Calculated properties

beta-Ga2O3 (010) (clean surface), C atom (in C2H6Ga; bonded to 3 H and Ga; C-Ga 1.94 Å) of reacted GaMe3 (split into C2H6Ga (on O) and CH3 (on Ga)), at a coverage of 0.73/nm² | r2SCAN ΔSCF on r2SCAN+rVV10 geometries (remark: its lab check passed, but had no case like this; the surface is metastable, as it has a lower form; other products may be lower) | C 1s BE (vs. E_vac of the adsorbate-free surface, one-point calibration to experiment): 289.32 eV